Calculated properties

DFT (PBE) gives the C3Hf2Zr (001) surface (Immm) (19.8 Å thick layer) a DOS near E_F (about ±0.2 eV) of 0.268 states/eV per atom.

DFT (PBE) gives the MoN2Ti (11-20) surface (P-6m2) (5.8 Å thick layer) a DOS near E_F (about ±0.2 eV) of 0.866 states/eV per atom.

DFT (PBE) predicts that a (001) surface slab of Ge2Si4Ta3 (~13 Å slab cut parallel to {0001} of the hexagonal parent structure, with Pt occupying the outermost Si sites) has a DOS near E_F (about ±0.2 eV) of 0.580 states/eV per atom.

r2SCAN meta-GGA gives the Ir2O8TiW (010) surface (Immm) (9.7 Å thick layer) a DOS near E_F (about ±0.2 eV) of 0.650 states/eV per atom.

r2SCAN meta-GGA predicts that the (110) surface of MoNiSi (F-43m) (9.9 Å film) has a DOS near E_F (about ±0.2 eV) of 0.754 states/eV per atom, a spin polarisation of the electronic states near the Fermi level of 67.05 % and a maximum spin magnetic moment on a single atom of 1.031 Bohr magnetons.

DFT (PBE) gives ordered Hf0.5Ti0.5Si (P21/m) a DOS near E_F (about ±0.2 eV) of 0.270 states/eV per atom.

DFT (PBE) predicts that the BNbSiZr (11-20) surface (R3m) (5.1 Å thick layer) has a DOS near E_F (about ±0.2 eV) of 0.690 states/eV per atom.

DFT (PBEsol) predicts that fcc Ca (Fm-3m) has a DOS near E_F (about ±0.2 eV) of 1.286 states/eV per atom and a mean carrier speed at the Fermi energy of 3.617 10⁵ m/s.